freestanding (001)-oriented film of TiO₂ in the α-PbO₂ structure (Pbcn, 10 cation layers thick), indexing cell: 4.5 × 5.5 × 4.9 Å, adsorbates: none | r²SCAN on r²SCAN+rVV10 geometries (remark: not checked against measurements; these methods wrongly put other TiO2 phases below rutile) | total energy referenced to the bulk rutile structure (space group P42/mnm): 185.1 meV per cation | E_rel of the parent bulk (ref. bulk rutile, P42/mnm): -19.5 meV per cation